First-principles data

At the r²SCAN level, KCu2AsS3 in P-1, triclinic shows a total magnetic moment per atom of 0.00 μB/atom.
At the r²SCAN level, ScZrCN in R3m, rhombohedral shows a total magnetic moment per atom of 0.00 μB/atom.
At the HSE06 level, InAlO3 in P63/mmc shows a total magnetic moment per atom of 0.00 μB/atom.
At the r²SCAN+rVV10 level, MnGa11Se30 in P1, triclinic (remark: the magnetic order is undecided) shows a total magnetic moment per atom of 0.10 μB/atom.
According to HSE06, Ba2BiInS5 in Cmc2_1, orthorhombic has a total magnetic moment per atom of 0.00 μB/atom.
At the r²SCAN+U level, monoclinic potassium chromium trifluoride shows a total magnetic moment per atom of 0.00 μB/atom.
At the r²SCAN level, VPd6Cd in P4/mmm, tetragonal shows a total magnetic moment per atom of 0.00 μB/atom.
According to HSEsol, Mg7HgCd24Te32 in Fmm2, orthorhombic has a total magnetic moment per atom of 0.00 μB/atom.
According to r²SCAN+rVV10, CsAlSe2 in C2/c has a total magnetic moment per atom of 0.00 μB/atom.
According to r²SCAN, Mg2Hg7 in P-3m1, trigonal has a total magnetic moment per atom of 0.00 μB/atom.
According to PBEsol, In3Se4 in R-3m, rhombohedral has a total magnetic moment per atom of 0.00 μB/atom.
At the r²SCAN level, Co3Ni13 in Amm2, orthorhombic shows a total magnetic moment per atom of 0.94 μB/atom.
At the r²SCAN level, AgZn2InTe4 in I-42m shows a total magnetic moment per atom of 0.00 μB/atom.
According to r²SCAN+U, Fe13Ti7O30 in P1 has a total magnetic moment per atom of 0.24 μB/atom.
According to r²SCAN, La2Zn5Sn in Cmcm has a total magnetic moment per atom of 0.00 μB/atom.
At the rev-vdW-DF2 level, As3TeSe2 in P-3m1 shows a total magnetic moment per atom of 0.00 μB/atom.
At the r²SCAN+rVV10 level, Ag3TeS in P21/c shows a total magnetic moment per atom of 0.00 μB/atom.
At the HSE06 level, Ca3TeO6 (calcium orthotellurate) in R-3, rhombohedral shows a total magnetic moment per atom of 0.00 μB/atom.
According to r²SCAN, cubic double perovskite Ba2YIrO6 has a total magnetic moment per atom of 0.20 μB/atom.
According to r²SCAN, Ca2PdZn in P2_1/m, monoclinic has a total magnetic moment per atom of 0.00 μB/atom.
According to r²SCAN+rVV10, In16Ge15RuTe48 in P31m, trigonal has a total magnetic moment per atom of 0.00 μB/atom.
According to r²SCAN, Mn4N3 in I4/mmm has a total magnetic moment per atom of 0.11 μB/atom.
At the r²SCAN level, TiCoB3 in Cmcm, orthorhombic shows a total magnetic moment per atom of 0.00 μB/atom.
According to HSEsol, Cu8HgBe15Ga8Te32 in P-4, tetragonal has a total magnetic moment per atom of 0.00 μB/atom.